- hydroxylated m-HfO₂(-111) with 2.3 terminal and 2.3 bridging OH groups per nm², band of the Hf-O stretch of O bonded to Hf and Si (mixed with the antisymmetric Hf-O stretch of O bonded to three Hf and Si; one mode per cell) at the reacting site after the step O-H* + Si2Cl6 → O-Si(SiCl3)Cl2* + HCl (SiCl3 = trichlorosilyl), A_cell = 1.3 nm²: GGA-PBEsol (remark: not checked against measurements; the product may have lower forms) infrared intensity (per cell, field normal to the surface) 14 km/mol